Computed values

## FeSbAsS in P4/nmm
DFT (PBE) results
formation energy: 0.17 eV per atom

## Zr3CN in R-3
PET-OMat-S (machine-learned potential) results
formation energy: -1.09 eV per atom

## Cs2SnGeBr6 in P4/mmm
DFT (PBEsol) results
formation energy: -1.31 eV per atom

## HfMn4Al8 in I4/mmm
DFT (LDA) results
remark: doubtful: it includes the strain energy of another functional's geometry
formation energy: -0.33 eV per atom